Calculated properties

formula  case  method  remark  absolute ⁷¹Ga C_Q (highest of 10 sites where that metal is Ga) [MHz]  1σ spread in the absolute ⁷¹Ga quadrupole coupling constant C_Q across 10 sites where the atom is Ga [MHz]
amorphous Ga-Zn oxide (Ga:Zn = 1:5)  nearest metal to an H on metal at an O vacancy holding one H (charge +1)  LAK on r2SCAN geometries  such values missed their lab check; a learned potential made the glass; some sites include a lasting rearrangement of the glass  29.0  7.2